Simulation summary

RPBE gives a methanol molecule adsorbed on the clean (100) surface of ZrN (molecular adsorption, coverage 0.73 nm⁻²) (remark: the program warned about an electronic state) a shortest bond from adsorbate O to surface Zr of 2.54 angstrom.

r2SCAN+rVV10 gives EtOH adsorbed on fluorinated monoclinic ZrO2(001), with 7.5 bridging F per nm² (molecular adsorption, coverage 0.93 nm⁻²) a shortest bond from adsorbate O to surface Zr of 2.27 angstrom, a d_min(H···O) of O-H···O hydrogen bonds, adsorbate H to acceptor of 1.97 angstrom, a largest change in C-O bond length on adsorption of 0.027 angstrom, a largest change in O-H bond length on adsorption of 0.020 angstrom and a largest change in C-H bond length on adsorption of -0.010 angstrom.